crystal & system & method & remark & result \\
\hline
gaseous TiBr3 & name: titanium tribromide & ωB97M-V//ωB97X-D3(BJ) & - & Ti 3d character of the excess-electron orbital in the relaxed anion 84 %; Br 4p character of the excess-electron orbital in the relaxed anion 10 %; excess-electron MO fraction outside the free atoms' occupied AO shells (optimized anion) 6 %; RMS radius of the excess-electron orbital in the relaxed anion 1.2 angstrom \\
gaseous TiClBr2 & name: dibromochlorotitanium & ωB97M-V//ωB97X-D3(BJ) & - & Ti 3d character of the excess-electron orbital in the relaxed anion 84 %; Br 4p character of the excess-electron orbital in the relaxed anion 10 %; excess-electron MO fraction outside the free atoms' occupied AO shells (optimized anion) 6 %; RMS radius of the excess-electron orbital in the relaxed anion 1.2 angstrom \\
gaseous TiCpMe2 & name: (cyclopentadienyl)dimethyltitanium & ωB97M-V//ωB97X-D3(BJ) & - & Ti 3d character of the excess-electron orbital in the relaxed anion 88 %; C 2p character of the excess-electron orbital in the relaxed anion 7 %; RMS radius of the excess-electron orbital in the relaxed anion 1.3 angstrom \\
gaseous Ti(OiPr)3 & name: triisopropoxotitanium & ωB97M-V//ωB97X-D3(BJ) & - & Ti 3d character of the excess-electron orbital in the relaxed anion 68 %; Ti 4s character of the excess-electron orbital in the relaxed anion 27 %; RMS radius of the excess-electron orbital in the relaxed anion 1.8 angstrom \\
gaseous Ti(CH2SiMe3)Cl3 & name: trichloro(trimethylsilylmethyl)titanium & ωB97M-V//ωB97X-D3(BJ) & - & Ti 3d character of the excess-electron orbital in the relaxed anion 79 %; Cl 3p character of the excess-electron orbital in the relaxed anion 13 %; excess-electron MO fraction outside the free atoms' occupied AO shells (optimized anion) 7 %; RMS radius of the excess-electron orbital in the relaxed anion 1.3 angstrom \\
gaseous Ti(NH2)3(NMe2) & name: triamido(dimethylamido)titanium & ωB97M-V//ωB97X-D3(BJ) & - & Ti 3d character of the excess-electron orbital in the relaxed anion 88 %; H 1s character of the excess-electron orbital in the relaxed anion 6 %; excess-electron MO fraction outside the free atoms' occupied AO shells (optimized anion) 5 %; RMS radius of the excess-electron orbital in the relaxed anion 1.1 angstrom \\
gaseous TiHCl & name: chlorohydridotitanium & ωB97M-V//ωB97X-D3(BJ) & a ground state's spin is unsure & Ti 3d character of the excess-electron orbital in the relaxed anion 87 %; excess-electron MO fraction outside the free atoms' occupied AO shells (optimized anion) 7 %; RMS radius of the excess-electron orbital in the relaxed anion 1.3 angstrom \\
gaseous TiCl2(NEtMe) & name: dichloro(ethylmethylamido)titanium & ωB97M-V//ωB97X-D3(BJ) & - & Ti 3d character of the excess-electron orbital in the relaxed anion 91 %; excess-electron MO fraction outside the free atoms' occupied AO shells (optimized anion) 4 %; RMS radius of the excess-electron orbital in the relaxed anion 1.2 angstrom \\